TiWO5 (Amm2, #38) / r2SCAN (remark: doubtful: it includes the strain energy of another functional's geometry) / ΔEf -2.62 eV atom⁻¹